{"compound": "Hf2MoPd", "space_group": "P4/mmm", "method": "DFT-PBEsol", "mean density of states in a window of roughly ±0.2 eV centred on E_F [states/eV per atom]": 0.663, "⟨v_F⟩ [10⁵ m/s]": 4.127, "Hill-averaged shear modulus G_H [GPa]": 64.94, "Hill Young's modulus E_H [GPa]": 172.8, "elastic tensor component C11 [GPa]": 267.3, "elastic tensor component C12 [GPa]": 135.1}
{"compound": "NaZr2BiTe2", "space_group": "R-3m", "method": "BLYP", "mean density of states in a window of roughly ±0.2 eV centred on E_F [states/eV per atom]": 0.445}
{"compound": "In1 La1 Mg2 Si1", "space_group": "I4mm", "method": "optB88-vdW", "mean density of states in a window of roughly ±0.2 eV centred on E_F [states/eV per atom]": 0.621}
{"compound": "In1 Pd3 Pt4", "space_group": "I4/mmm", "method": "DFT-PBEsol", "mean density of states in a window of roughly ±0.2 eV centred on E_F [states/eV per atom]": 1.262, "Hill-averaged shear modulus G_H [GPa]": 60.42, "Hill Young's modulus E_H [GPa]": 166.5, "elastic tensor component C11 [GPa]": 277.0, "elastic tensor component C12 [GPa]": 216.9, "elastic tensor component C13 [GPa]": 195.1}